Simulation summary

r²SCAN+rVV10 gives the etch step CH3F(g) → CH3 (on 1 Au) + F (on 2 Au) (CH3F breaking its C-F bond) on bare Au(111) (1.16 nm² cell) (remark: a structure isn't fully relaxed) a F-C separation at the saddle point (bond broken in the reaction) of 2.02 Å and a lower bound on the magnitude of the transition-state imaginary frequency of 530 cm^-1.